Simulation summary

## La20Mn8AgC12Sb7 (space group Fm-3m)
DFT-PBEsol results
remark: the magnetic order is undecided
maximum on-site magnetic moment: 0.41 μB
saturation magnetization: 0.04 T
spin polarization ratio at the Fermi energy (absolute value): 1 %
energy by which FM order is favored over the best competing order: 2 meV per magnetic atom

## orthorhombic OsSb2O7 (space group Cmmm)
r2SCAN+rVV10 results
maximum on-site magnetic moment: 0.69 μB
saturation magnetization: 0.00 T
spin polarization ratio at the Fermi energy (absolute value): 0.00 %
energy by which FM order is favored over the best competing order: -49 meV per magnetic atom